Calculated properties

formula  space group  system  functional  remark  ΔE_sub [eV]
hexagonal InZr2N  P63/mmc  W_Zr center, 1-in-16 replacement  PET-OMAD-S (machine-learned potential)  -  2.82
orthorhombic Ta2TiZrSi8  Pmm2  Pb_Ti center, 1-in-4 replacement  r²SCAN+rVV10  doubtful: it includes the strain energy of another functional's geometry  6.30
orthorhombic In3NP2  Imm2  Si_P center, 1-in-10 replacement  hybrid DFT (HSE06)  -  2.14
Ni3Al2  Fdd2  Pt substituting for Ni (site 1 of 2), 1 in 18  DFT (PBEsol)  -  -0.53
L12 PdCu3  Pm-3m  Sb substituting for Pd, 1 in 8  r²SCAN+SOC  doubtful: it includes the strain energy of another functional's geometry  0.61
GdRu3B2  P6/mmm  N substituting for B, 1 in 12  DFT (r2SCAN)  -  1.04
filled skutterudite LaRu4As12  Im-3  Pb substituting for As, 1 in 24  DFT (PBEsol)  -  1.75
InSbSe  -  Te_Sb center (site 2 of 2) in a sheet, 1-in-12 replacement  hybrid DFT (HSE06)  doubtful: it includes the strain energy of another functional's geometry  0.76